TiN (110)/monolayer Bi2Se3 / r2SCAN+rVV10 (remark: the sheet didn't stay whole) / W_ad (unrelaxed) 2.67 J/m^2 / vertical separation d_z at the interface 2.26 angstrom / work function Φ of the contact 3.08 eV / vacuum-level shift ΔE_vac upon sheet adsorption 1.86 eV
Pd (111)/monolayer Bi2Te3 / r2SCAN+rVV10 / W_ad (unrelaxed) 1.75 J/m^2 / vertical separation d_z at the interface 2.17 angstrom / work function Φ of the contact 5.20 eV / vacuum-level shift ΔE_vac upon sheet adsorption -0.526 eV
monolayer Sb2Te3 on RuAl(110) / r2SCAN+rVV10 (remark: the sheet didn't stay whole) / W_ad (unrelaxed) 1.81 J/m^2 / vertical separation d_z at the interface 2.40 angstrom / work function Φ of the contact 4.83 eV / vacuum-level shift ΔE_vac upon sheet adsorption -0.320 eV
monolayer phosphorene on NbS2 / r2SCAN+rVV10 / W_ad (unrelaxed) 0.348 J/m^2 / vertical separation d_z at the interface 3.28 angstrom / work function Φ of the contact 6.26 eV / vacuum-level shift ΔE_vac upon sheet adsorption -0.952 eV
TiN (110)/monolayer HfSe2 / r2SCAN+rVV10 / W_ad (unrelaxed) 1.36 J/m^2 / vertical separation d_z at the interface 2.55 angstrom / work function Φ of the contact 3.08 eV / vacuum-level shift ΔE_vac upon sheet adsorption 1.69 eV
VSe2/monolayer MoSe2 / r2SCAN+rVV10 / W_ad (unrelaxed) 0.358 J/m^2 / vertical separation d_z at the interface 3.23 angstrom / work function Φ of the contact 5.22 eV / vacuum-level shift ΔE_vac upon sheet adsorption -0.187 eV
Ti3C2Cl2/monolayer ZrSe2 / r2SCAN+rVV10 / W_ad (unrelaxed) 0.246 J/m^2 / vertical separation d_z at the interface 3.38 angstrom / work function Φ of the contact 4.53 eV / vacuum-level shift ΔE_vac upon sheet adsorption 0.655 eV
NbC (100)/monolayer HfSe2 / r2SCAN+rVV10 / W_ad (unrelaxed) 0.838 J/m^2 / vertical separation d_z at the interface 2.88 angstrom / work function Φ of the contact 3.73 eV / vacuum-level shift ΔE_vac upon sheet adsorption 1.10 eV